Calculations on gaseous BMe2(NHtBu) (name: (tert-butylamino)dimethylborane) with r²SCAN-D4//ωB97X-D3(BJ) (remark: this method's mean absolute error is over its lab check's limit) yield an IE_v of 8.97 eV.
With PBE0-D3(BJ), we obtain for the gas-phase reaction Ge(OiPr)4 + H2O → Ge(OH)(OiPr)3 + iPrOH an absolute wavenumber of the transition state's imaginary normal mode of 867 cm^-1, a length of the O-H bond being cleaved at the first-order saddle point of 1.284 Å, a length of the Ge-O bond being cleaved at the first-order saddle point of 1.942 Å, a R_TS(O-H) for bond formation of 1.141 Å and a R_TS(Ge-O) for bond formation of 2.002 Å.
With PBEsol, we obtain for Gd-doped polar orthorhombic ZrO2 (Pca2₁) with Gd on 6.25% of cation sites and charge-compensating vacancies on 1.56% of O sites ((001)-oriented film at 0% epitaxial strain, biaxial, one Zr30Gd2O63 special quasirandom structure, uniform switching in which polar layers become spacers and vice versa) (remark: not checked against measurements) a ferroelectric switching barrier of 23.1 meV per formula unit, an energy offset of the reversed-polarization state from the starting state, without dopant migration of 7.0 meV per formula unit and a c-axis spontaneous polarization, half the polarization change on switching of 47.7 μC/cm2.
Calculations on the gas-phase reaction Ti(NiPr2)(OMe)3 → Ti(OMe)3 + NiPr2 with a collision-limit estimate on CCSD(T)//PBE0-D3(BJ) (remark: not checked against measurements) yield a common logarithm of an upper bound on the high-pressure-limit rate constant in s⁻¹ at 200 °C of -12.0, a common logarithm of an upper bound on the high-pressure-limit rate constant in s⁻¹ at 300 °C of -6.1 and a common logarithm of an upper bound on the high-pressure-limit rate constant in s⁻¹ at 400 °C of -2.0.
Calculations on a W substitutional on Ti (W_Ti) in tetragonal Ti2CN (space group I41/amd, #141) (ordered alloy) with optB86b-vdW on r²SCAN geometries (remark: not checked against measurements) yield an E_sol(W), μ_W = E_bulk(W), μ_Ti = E_bulk(Ti) of 2.38 eV.
Calculations on an isolated pair of neutral P and Hg atoms (lowest electronic state found, classical scattering by the repulsive part of the potential, Hg striking P at rest, by laboratory energy) with scalar-relativistic r²SCAN (remark: not checked against measurements) yield a nuclear contribution to the stopping cross section at 748 eV of 720 eV Å², a nuclear contribution to the stopping cross section at 2243 eV of 1360 eV Å², a nuclear contribution to the stopping cross section at 7476 eV of 2420 eV Å² and a nuclear contribution to the stopping cross section at 22429 eV of 3670 eV Å².
With r²SCAN-D4//PBE0-D3(BJ), we obtain for the gas-phase reaction AsMe2(SH) → AsMe2 + SH (remark: not checked against measurements) a bond dissociation enthalpy at 298 K of 265.1 kJ mol⁻¹.
With harmonic transition-state theory on RPBE//rev-vdW-DF2, we obtain for BH3(ads) → BH2(ads) + H(ads) on Mo(110) at a F precoverage of 7.1 nm⁻² (in-plane cell area 1.12 nm²) (remark: the layer rearranges into a higher form than its reference, and a lower one may exist) a log₁₀ of the forward rate constant k_f (s⁻¹) at 200 °C of 9.8, a log₁₀ of the forward rate constant k_f (s⁻¹) at 300 °C of 10.5, a log₁₀ of the forward rate constant k_f (s⁻¹) at 400 °C of 11.0 and a log10 of the site-normalized backward rate constant in s⁻¹ at unit coverages, 300 °C of 10.0.
With r²SCAN+rVV10, we obtain for the Cu(110) surface carrying 16.7 adsorbed nitrogen atoms per nm², with no termination before adsorption (surface area of 0.72 nm² per cell) (remark: a rebuilt layer, which a real surface needn't reach; from a provisional projection; the slab may be too thin) a mean ICOHP of the intact Cu–Cu back bonds before modification, for surface Cu bonded to 2 N of the added atoms of -0.84 eV and a mean ICOHP per intact Cu–Cu back bond in the modified surface, surface Cu carrying 2 added N of -0.47 eV.
Calculations on the reaction SiHCl* → SiCl* + H* (decomposition of an adsorbed fragment; the group's H moves to a surface Si atom that is bonded to its site) bridging neighbouring atoms of two dimers in one row (Si and Si) on otherwise clean Si(001)-(2×1) surface (A = 2.36 nm² per surface cell) with r²SCAN+rVV10 yield a zero-point energy correction to the activation energy of -0.09 eV.
Calculations on an O atom (bonded to 3 In and 1 Ga; 2.97 Å from the defect) at interstitial H (charge -1; as H on metal; nearest metals In at 1.7 Å, In at 2.4 Å, In at 3.1 Å, Zn at 3.3 Å and Zn at 3.6 Å) in a-In–Ga–Zn–O with cation ratio In:Ga:Zn = 4:2:3 with r2SCAN (remark: such values missed their lab check; a learned potential made the glass; usually not the lowest form at this charge; the sign means little, as η is near 1) yield a ¹⁷O quadrupolar coupling constant C_Q of 2.11 MHz and a quadrupolar asymmetry of 0.97.
Calculations on interstitial N (N_i) in monoclinic B4C (tetraboron carbide) (space group Cm, #8) (growth conditions chosen to minimise the dopant's formation energy, N chemical potential -2.59 eV referenced to the element) with r²SCAN with HSE06 band edges (remark: a lower state may be missing; not checked against measurements) yield an E_form at the VBM (q = +1) of 4.36 eV, an E_form at the VBM (q = 0) of 4.35 eV, an E_form at the VBM (q = -1) of 5.67 eV, an E_form at the VBM (q = -2) of 10.29 eV and a defect formation enthalpy with the Fermi energy at midgap of 3.78 eV.
Calculations on InAs (F-43m) with Mg on 3.7% of the In sites (6.6×10²⁰ cm⁻³) (periodic array of neutral dopants, at the undoped r2SCAN+rVV10 lattice, no spin-orbit coupling) with LAK on r²SCAN geometries (remark: not checked against measurements) yield an E_VBM − E_F (pristine host, rigid bands, equal hole concentration) of 0.196 eV and a Fermi-level density of states N(E_F) for the same number of holes in rigid host bands of 5.2e+21 per eV per cm³.
With harmonic transition-state theory on RPBE//rev-vdW-DF2, we obtain for the decomposition of adsorbed Al(N(CH3)2)3F to adsorbed Al(N(CH3)2)2F and adsorbed N(CH3)2 on RuAl(100) with Al termination a log₁₀ of the forward rate constant k_f (s⁻¹) at 200 °C of 8.0, a log₁₀ of the forward rate constant k_f (s⁻¹) at 300 °C of 8.9, a log₁₀ of the forward rate constant k_f (s⁻¹) at 400 °C of 9.5 and a log10 of the site-normalized backward rate constant in s⁻¹ at unit coverages, 300 °C of 2.2.
Calculations on a C atom (in C11H24HfN3; bonded to 3 H and N; one of 6 alike) of reacted HfCp(NMe2)3 (turned into C11H24HfN3 (with H from the slab, on O)) on hydroxylated anatase TiO2(001) at a terminal OH coverage of 4.7 nm⁻² (surface coverage 0.78 nm⁻²) with PBEsol ΔSCF on r²SCAN+rVV10 geometries (remark: its lab check passed, but had no case like this; the real surface's full reconstruction is left out; other products may be lower) yield a C 1s binding energy (referenced to the vacuum level of the adsorbate-free surface, calibrated to one measured line) of 290.57 eV.
With harmonic transition-state theory on RPBE//rev-vdW-DF2, we obtain for the reaction Al(C2H5)2(EtCp)* → Al(C2H5)(EtCp)* + C2H5* on Al/Co-terminated CoAl(110) a log₁₀ of the forward rate constant k_f (s⁻¹) at 200 °C of 12.3, a log₁₀ of the forward rate constant k_f (s⁻¹) at 300 °C of 12.4, a log₁₀ of the forward rate constant k_f (s⁻¹) at 400 °C of 12.4 and a base-10 logarithm of the reactive sticking coefficient at 300 °C of -3.9.
Calculations on a Cu substitutional on Ga (Cu_Ga) in monoclinic gallia (Wyckoff position 4i, 6-fold coordinated by O, average bond length 2.00 Å) with r²SCAN with HSE06 band edges (remark: a further charge may be stable; this method missed its lab check) yield a q_max (stable charge states) of 0.00 e and a lowest stable net charge of -1 e.
Calculations on a ligand-exchange intermediate for TiBr4(g) + AlCl3(g) → TiBr3Cl(g) + AlBrCl2(g) (2S+1 = 1, both reactant-side and product-side bonds present) with PBE0-D3(BJ)//ωB97X-D3(BJ) (remark: not checked against measurements) yield a relative enthalpy at 298 K (vs. separated reactants) of -56.6 kJ mol⁻¹.
Calculations on CH2/C49-TiSi2(021) (Si-terminated, a < c < b) with rev-vdW-DF2 yield a shortest C–Si bond length between adsorbate and surface of 1.84 Å, a shortest C–Ti bond length between adsorbate and surface of 2.22 Å and an internal C-H bond length of the adsorbate of 1.10 Å.
With HSE06 on r²SCAN+rVV10 geometries, we obtain for Sr-doped polar orthorhombic HfO2 (Pca2₁) with Sr on 3.12% of cation sites and charge-compensating vacancies on 1.56% of O sites (polar-phase (111) in-plane lattice, ε_∥ = -3%, this phase in its lowest-energy epitaxial orientation, single quasirandom Hf31SrO63 supercell) (remark: not checked against measurements) a shift of the highest occupied level from its position in the polar Pca2_1 film, using anion alignment of -0.01 eV and a conduction band edge relative to that of the polar Pca21 film, with levels aligned at the anions of -0.03 eV.
Calculations on an Ir substitutional on Si (Ir_Si) in quartz (silicon dioxide) (space group P3221, #154) with HSE06 yield a 0–0 transition energy for hole capture starting from charge state -1 of 4.31 eV, a Franck–Condon relaxation energy on hole trapping by the -1 charge state of 0.98 eV, a mean phonon energy E_ph for capture of a hole by the -1 charge state of 103 meV, a lower-bound estimate of the Huang–Rhys parameter S for hole trapping in charge state -1 of 9.5, a classical NMP hole-capture barrier (initial charge state -1) of 2.84 eV and a PL peak position for radiative hole capture by the -1 charge state of 3.33 eV.
Calculations on S substituting for N at an IDB*-type inversion domain boundary on (10-10) in hexagonal InN (indium(III) nitride) (space group P63mc, #186) (charge state +1) with r2SCAN (remark: not checked against measurements) yield a segregation energy at the site closest to the fault plane (negative = bound) of -0.024 eV and a segregation energy at the lowest-energy site near the fault (negative = bound) of -0.047 eV.
With ωB97M-V//ωB97X-D3(BJ), we obtain for the gas-phase dissociative ionization e⁻ + SnCl3(OSiMe3) → SnCl2(OSiMe3) + Cl⁺ + 2 e⁻ (remark: not checked against measurements) a thermochemical threshold E_th(0 K) of 16.63 eV.
Calculations on a C atom (in C11H13Hf; bonded to H, 2 C and Hf; one of 10 alike) of reacted HfCp2Me2 (split into C11H13Hf (on O) and CH3 (on Ru)) on Ru(0001)-p(2×2)-O (θ = 1/4, hcp sites) (surface coverage 0.99 nm⁻²) with r²SCAN on r²SCAN+rVV10 geometries (remark: other products may be lower) yield a net Bader charge of the carbon atom in the ground state of -0.10 e, a Bader charge of C with the core hole (hole charge included) of -1.27 e, a core-hole-induced increase in the adsorbate's Bader electron count (overestimates CT) of 0.58 and an initial-state ΔBE(C 1s) range across like atoms (max − min) of 0.17 eV.